Calculated properties

[scalar-relativistic CCSD(T)] isolated system of one neutral lithium atom and one neutral bismuth atom, lowest potential curve found, separated-atom asymptote set to zero (remark: not checked against measurements): interatomic potential energy U(r) at r = 0.4 Å = 813.3 eV, interatomic potential energy U(r) at r = 0.45 Å = 591.8 eV, interatomic potential energy U(r) at r = 0.5 Å = 442.0 eV, interatomic potential energy U(r) at r = 0.6 Å = 262.9 eV
[scalar-relativistic Hartree-Fock] isolated system of one neutral molybdenum atom and one neutral bismuth atom, lowest potential curve found, separated-atom asymptote set to zero (remark: not checked against measurements; lacks spin-orbit coupling, which matters here): interatomic potential energy U(r) at r = 1.2 Å = 140.5 eV, interatomic potential energy U(r) at r = 1.3 Å = 97.30 eV, interatomic potential energy U(r) at r = 1.4 Å = 68.04 eV, interatomic potential energy U(r) at r = 1.5 Å = 47.01 eV, interatomic potential energy U(r) at r = 1.6 Å = 32.35 eV, interatomic potential energy U(r) at r = 1.8 Å = 15.59 eV
[scalar-relativistic ωB97M-V] isolated system of one neutral zinc atom and one neutral mercury atom, lowest potential curve found, separated-atom asymptote set to zero (remark: not checked against measurements): interatomic potential energy U(r) at r = 0.8 Å = 504.7 eV, interatomic potential energy U(r) at r = 0.9 Å = 312.6 eV, interatomic potential energy U(r) at r = 1 Å = 199.1 eV, interatomic potential energy U(r) at r = 1.1 Å = 128.8 eV, interatomic potential energy U(r) at r = 1.2 Å = 83.05 eV, interatomic potential energy U(r) at r = 1.3 Å = 54.01 eV
[scalar-relativistic LDA] isolated system of one neutral nitrogen atom and one neutral sodium atom, lowest potential curve found, separated-atom asymptote set to zero (remark: not checked against measurements): interatomic potential energy U(r) at r = 0.07 Å = 10032.0 eV, interatomic potential energy U(r) at r = 0.1 Å = 5964.9 eV, interatomic potential energy U(r) at r = 0.125 Å = 4182.4 eV, interatomic potential energy U(r) at r = 0.15 Å = 3076.0 eV, interatomic potential energy U(r) at r = 0.2 Å = 1854.2 eV, interatomic potential energy U(r) at r = 0.25 Å = 1223.6 eV
[scalar-relativistic MP2] isolated system of one neutral xenon atom and one neutral bismuth atom, lowest potential curve found, separated-atom asymptote set to zero (remark: not checked against measurements; lacks spin-orbit coupling, which matters here): interatomic potential energy U(r) at r = 1.2 Å = 178.5 eV, interatomic potential energy U(r) at r = 1.3 Å = 122.5 eV, interatomic potential energy U(r) at r = 1.4 Å = 85.51 eV, interatomic potential energy U(r) at r = 1.5 Å = 60.44 eV, interatomic potential energy U(r) at r = 1.6 Å = 43.04 eV, interatomic potential energy U(r) at r = 1.8 Å = 22.06 eV
[scalar-relativistic Hartree-Fock] isolated system of one neutral oxygen atom and one neutral fluorine atom, lowest potential curve found, separated-atom asymptote set to zero (remark: not checked against measurements): interatomic potential energy U(r) at r = 0.3 Å = 771.8 eV, interatomic potential energy U(r) at r = 0.35 Å = 535.3 eV, interatomic potential energy U(r) at r = 0.4 Å = 374.6 eV, interatomic potential energy U(r) at r = 0.45 Å = 265.3 eV, interatomic potential energy U(r) at r = 0.5 Å = 189.0 eV, interatomic potential energy U(r) at r = 0.6 Å = 96.09 eV
[scalar-relativistic MP2] an isolated pair of neutral Be and Te atoms, lowest electronic state found, relative to the separate atoms (remark: not checked against measurements): interatomic potential energy U(r) at r = 0.9 Å = 67.11 eV, interatomic potential energy U(r) at r = 1 Å = 44.35 eV, interatomic potential energy U(r) at r = 1.1 Å = 29.66 eV, interatomic potential energy U(r) at r = 1.2 Å = 19.58 eV, interatomic potential energy U(r) at r = 1.3 Å = 12.38 eV, interatomic potential energy U(r) at r = 1.4 Å = 7.203 eV
[scalar-relativistic PBE0] isolated system of one neutral krypton atom and one neutral strontium atom, lowest potential curve found, separated-atom asymptote set to zero (remark: not checked against measurements): interatomic potential energy U(r) at r = 0.7 Å = 686.7 eV, interatomic potential energy U(r) at r = 0.8 Å = 433.0 eV, interatomic potential energy U(r) at r = 0.9 Å = 287.6 eV, interatomic potential energy U(r) at r = 1 Å = 196.5 eV, interatomic potential energy U(r) at r = 1.1 Å = 136.3 eV, interatomic potential energy U(r) at r = 1.2 Å = 96.29 eV
[scalar-relativistic Hartree-Fock] isolated system of one neutral tungsten atom and one neutral thallium atom, lowest potential curve found, separated-atom asymptote set to zero (remark: not checked against measurements; lacks spin-orbit coupling, which matters here): interatomic potential energy U(r) at r = 1.2 Å = 145.3 eV, interatomic potential energy U(r) at r = 1.3 Å = 98.06 eV, interatomic potential energy U(r) at r = 1.4 Å = 67.13 eV, interatomic potential energy U(r) at r = 1.5 Å = 45.94 eV, interatomic potential energy U(r) at r = 1.6 Å = 31.67 eV, interatomic potential energy U(r) at r = 1.8 Å = 15.15 eV
[scalar-relativistic r²SCAN] an isolated pair of neutral Sr and Lu atoms, lowest electronic state found, relative to the separate atoms (remark: not checked against measurements): interatomic potential energy U(r) at r = 0.35 Å = 9165.6 eV, interatomic potential energy U(r) at r = 0.4 Å = 6264.1 eV, interatomic potential energy U(r) at r = 0.45 Å = 4416.5 eV, interatomic potential energy U(r) at r = 0.5 Å = 3165.5 eV, interatomic potential energy U(r) at r = 0.6 Å = 1653.4 eV, interatomic potential energy U(r) at r = 0.7 Å = 929.1 eV
[scalar-relativistic r²SCAN] isolated system of one neutral silicon atom and one neutral gallium atom, lowest potential curve found, separated-atom asymptote set to zero (remark: not checked against measurements): interatomic potential energy U(r) at r = 0.5 Å = 853.2 eV, interatomic potential energy U(r) at r = 0.6 Å = 496.3 eV, interatomic potential energy U(r) at r = 0.7 Å = 283.3 eV, interatomic potential energy U(r) at r = 0.8 Å = 165.3 eV, interatomic potential energy U(r) at r = 0.9 Å = 100.9 eV, interatomic potential energy U(r) at r = 1 Å = 64.39 eV
[scalar-relativistic PBE0] isolated system of one neutral yttrium atom and one neutral bismuth atom, lowest potential curve found, separated-atom asymptote set to zero (remark: not checked against measurements): interatomic potential energy U(r) at r = 0.8 Å = 747.2 eV, interatomic potential energy U(r) at r = 0.9 Å = 463.7 eV, interatomic potential energy U(r) at r = 1 Å = 297.5 eV